## AuCdSn2 (10-10) (#164), film 15.6 angstroms in thickness
WC results
remark: doubtful: it includes the strain energy of another functional's geometry
surface energy: 0.59 J/m2

## AuCuSn2 (11-20) (#164), film 6.3 angstroms in thickness
DFT-PBEsol results
surface energy: 0.92 J/m2

## GeSe2 (germanium(IV) selenide) (#122), (110)-oriented surface, film 12.8 angstroms in thickness
PET-MAD-S 1.6 (machine-learned potential) results
surface energy: 0.49 J/m2

## GeSc2Te4 (100) (#119), film 5.9 angstroms in thickness
PET-OMAD-S (machine-learned potential) results
surface energy: 0.24 J/m2

## Ga5P2As3 (R3m), (11-20) surface, 7.9 Å film
SevenNet-0+D3(BJ) (machine-learned potential) results
surface energy: 0.85 J/m2

## Pb3CdTe4 (100) (#12), film 7.3 angstroms in thickness
DFT-PBEsol results
surface energy: 0.48 J/m2

## NiAs-type SnCu (10-10) (#194), film 10.6 angstroms in thickness
DFT-PBE results
remark: doubtful: it includes the strain energy of another functional's geometry
surface energy: 1.01 J/m2

## MoSiC2 (R3m), (11-20) surface, 4.7 Å film
MACE-MPA-0 (machine-learned potential) results
surface energy: 2.08 J/m2

## brookite (titanium(IV) oxide), (010)-oriented surface, film 13.8 angstroms in thickness
DFT-PBEsol results
surface energy: 1.02 J/m2
measured: TiO2 (brookite, Pbca): mean surface energy = 1 J/m² (calorimetry)

## MoSi2-type Hf2Cu (001) (#139), film 22.3 angstroms in thickness
DFT-r2SCAN results
remark: doubtful: it includes the strain energy of another functional's geometry
surface energy: 2.81 J/m2

## rock-salt NbC (Fm-3m), (001) surface, 9.0 Å film
DFT-PBE results
surface energy: 1.41 J/m2
measured: NbC (Fm-3m): mean surface energy = 2.35 J/m²

## ilmenite nickel titanium trioxide (0001), film 13.6 angstroms in thickness
SevenNet-l3i5 (machine-learned potential) results
surface energy: 1.72 J/m2

## AgCuIn4 (100) (#97), film 13.7 angstroms in thickness
DFT-r2SCAN results
remark: doubtful: it includes the strain energy of another functional's geometry
surface energy: 0.59 J/m2

## Sn2SeTe (R-3m), (11-20) surface, 6.6 Å film
DFT (LDA) results
remark: doubtful: it includes the strain energy of another functional's geometry
surface energy: 0.59 J/m2

## CoNiGeSi (001) (#4), film 13.6 angstroms in thickness
DFT-PBEsol results
surface energy: 1.23 J/m2

## VWCN (11-20) (#160), film 4.6 angstroms in thickness
DFT-PBEsol results
remark: doubtful: it includes the strain energy of another functional's geometry
surface energy: 2.81 J/m2